- amorphous Al2O3 surface bearing 7.2 OH groups per nm², reaction O-H* + MoCp2H2 → O-MoH2(C5H5)* + CpH (MoCp2H2 = bis(cyclopentadienyl)dihydridomolybdenum) at a full inhibitor layer of (dimethylamino)trimethylsilane (bound by SiMe3(NMe2) + H* → SiC3H9* + C2H7N; 2.7 per nm²), less one molecule per cell,, 1.11 nm² surface unit cell, gas-phase pressure of 10 Pa: transition-state theory on rev-vdW-DF2//r2SCAN+rVV10 (remark: not checked against measurements; one patch of a glass that a learned potential made; the slab has a lower form; with estimated vibrations) common logarithm of the net per-site reaction rate in s⁻¹ at 150 °C, competition from other reactions ignored -17.9, common logarithm of the net per-site reaction rate in s⁻¹ at 250 °C, competition from other reactions ignored -14.6, common logarithm of the net per-site reaction rate in s⁻¹ at 350 °C, competition from other reactions ignored -12.4
- SiOCH model surface of methylated a-SiO2 (2.8 Si-CH3/nm², 1.4 OH/nm²), reaction aniline → NHPh* + H* (by N-H scission, opening one of the surface's Si-O bonds), 1.45 nm² surface unit cell, gas-phase pressure of 10 Pa: transition-state theory on ωB97M-V//r2SCAN+rVV10 (remark: r2SCAN+rVV10 missed its lab check on sticking probabilities; one patch of a glass that a learned potential made; the product can fall back, so it assumes a further step that takes 1 s; the slab may have a lower form) common logarithm of the net per-site reaction rate in s⁻¹ at 150 °C, competition from other reactions ignored -7.7, common logarithm of the net per-site reaction rate in s⁻¹ at 250 °C, competition from other reactions ignored -8.5, common logarithm of the net per-site reaction rate in s⁻¹ at 350 °C, competition from other reactions ignored -9.3, common logarithm of the net per-site reaction rate in s⁻¹ at 450 °C, competition from other reactions ignored -9.9